Formula & System & Theory & Remark & Result \\
\hline
adsorbed H$_{2}$ on bare W(110) & adsorbed as the whole molecule, 0.88 per square nanometre & r²SCAN+rVV10 & partly dissociated, with a bond stretched by over 18%; at best metastable, as a reacted form is lower in r2SCAN+rVV10 & net Bader charge of the adsorbate -0.19 e; ΔΦ -0.17 eV \\
SiIN(CH$_{3}$)$_{2}$ adsorbed on the (110) facet of Mo$_{3}$Si with Si as the terminating layer & - & rev-vdW-DF2 & - & net Bader charge of the adsorbate -0.17 e; work function change upon adsorption at one adsorbate per 1.35 nm² -0.15 eV; highest unscaled harmonic adsorbate frequency ω$_{max}$ 3024 1/cm \\